Calculated properties

DFT-PBE gives ordered Ge0.25Si0.75 (P21/m) (under 1.5 GPa pressure) a longest distance from Ge to its first shell of neighbours of 2.427 Å and a change in volume of -1.748 %.
DFT-PBEsol gives ordered PtGe0.5Si0.5 (Pmc21) a longest distance from Ge to its first shell of neighbours of 2.949 Å.
DFT-PBEsol gives ordered Sn0.2Ge0.4Si0.4 (Cm) (-2% isotropic strain within the (100) plane) a longest distance from Ge to its first shell of neighbours of 2.600 Å and a strain normal to the (100) plane of 1.183 %.
DFT-PBE gives GePdPtSi (P21/m) (-1% isotropic strain within the (001) plane) a longest distance from Ge to its first shell of neighbours of 2.928 Å and a strain normal to the (001) plane of 1.190 %.
DFT-PBE gives GeSi3O8 (C2) (-1% biaxial strain in the (001) plane) a longest distance from Ge to its first shell of neighbours of 1.755 Å and a strain normal to the (001) plane of -0.032 %.
DFT-PBE predicts that GeSi2O6 (C2) (-1% uniaxial strain along [001]) has a longest distance from Ge to its first shell of neighbours of 1.756 Å and a mean transverse strain of 0.228 %.
DFT-PBE gives Ge5Pb (C2/m) (uniaxially strained by -1.5% along [100]) a longest distance from Ge to its first shell of neighbours of 2.717 Å and a mean transverse strain of 0.375 %.
DFT-PBE predicts that orthorhombic GePd (uniaxially strained by -1% along [100]) has a longest distance from Ge to its first shell of neighbours of 2.975 Å and a mean transverse strain of 0.423 %.
DFT-r2SCAN gives α-Ge2Mo a longest distance from Ge to its first shell of neighbours of 3.095 Å.
DFT-PBE gives ordered NiSi0.5Ge0.5 (Pmc21) (uniaxially strained by -2.25% along [010]) a longest distance from Ge to its first shell of neighbours of 2.454 Å and a mean transverse strain of 0.676 %.
DFT-PBEsol predicts that GeSi7Sn4 (Pm) (-3% isotropic strain within the (001) plane) has a longest distance from Ge to its first shell of neighbours of 2.596 Å and a strain normal to the (001) plane of 1.471 %.
DFT-PBEsol predicts that Cu2GeTe3 (Imm2) (-1% isotropic strain within the (100) plane) has a longest distance from Ge to its first shell of neighbours of 2.695 Å and a strain normal to the (100) plane of 0.984 %.
DFT-PBEsol gives Ge2N4Si (P21/m) (+2% isotropic strain within the (010) plane) a longest distance from Ge to its first shell of neighbours of 1.882 Å and a strain normal to the (010) plane of -0.798 %.
DFT-PBEsol gives CdGe3Mg2O6 (Cm) (under 9 GPa pressure) a longest distance from Ge to its first shell of neighbours of 2.086 Å and a change in volume of -14.66 %.
DFT-PBEsol gives orthorhombic GeNi (Pnma) (-2.4% isotropic strain within the (100) plane) a longest distance from Ge to its first shell of neighbours of 2.456 Å and a strain normal to the (100) plane of 2.917 %.
DFT-PBEsol gives Ge2MoSi4W2 (Cm) (uniaxially strained by -3% along [010]) a longest distance from Ge to its first shell of neighbours of 2.700 Å and a mean transverse strain of 0.670 %.